Computed values

With DFT (r2SCAN), we obtain for NbWCr2 (Fm-3m) a magnetic moment per atom of 0.16 μB/atom. Calculations on Y2MnFe (R3m) with r2SCAN+rVV10 yield a magnetic moment per atom of 0.14 μB/atom. Calculations on NpSeF (P-6m2, hexagonal) with DFT (r2SCAN) yield a magnetic moment per atom of 0.00 μB/atom. Calculations on Cu2ICl3 (Pm) with r2SCAN+U+rVV10 yield a magnetic moment per atom of 0.00 μB/atom. With DFT (r2SCAN), we obtain for Ti2VCu (P4/mmm) a magnetic moment per atom of 0.23 μB/atom. Calculations on CsCeSeS (P-6m2, hexagonal) with r2SCAN+rVV10 yield a magnetic moment per atom of 0.25 μB/atom. With r2SCAN+rVV10, we obtain for K4Ce3ThS8 (R-3m, rhombohedral) a magnetic moment per atom of 0.23 μB/atom. Calculations on RbAcMo2O7 (P4/mmm, tetragonal) with r2SCAN+U yield a magnetic moment per atom of 0.00 μB/atom. With DFT (r2SCAN), we obtain for LiCuPa2S5 (Cmc21, orthorhombic) a magnetic moment per atom of 0.00 μB/atom. With DFT (r2SCAN), we obtain for MgZr2Co2 (Immm, orthorhombic) a magnetic moment per atom of 0.00 μB/atom. With DFT (r2SCAN), we obtain for BaNiRuP2 (I-4m2, tetragonal) a magnetic moment per atom of 0.10 μB/atom. With DFT (r2SCAN), we obtain for TiPt5As (P4/mmm, tetragonal) a magnetic moment per atom of 0.00 μB/atom. With r2SCAN+U, we obtain for Zn2Fe3CrO8 (R-3m, rhombohedral) a magnetic moment per atom of 0.86 μB/atom. Calculations on Co4Ir5 (Immm, orthorhombic) with DFT (r2SCAN) yield a magnetic moment per atom of 0.00 μB/atom. With r2SCAN+U, we obtain for NiCr3P6Te2O24 (P1, triclinic) a magnetic moment per atom of 0.06 μB/atom. With DFT (r2SCAN), we obtain for CePd2Ga3 (P6/mmm, hexagonal) a magnetic moment per atom of 0.00 μB/atom.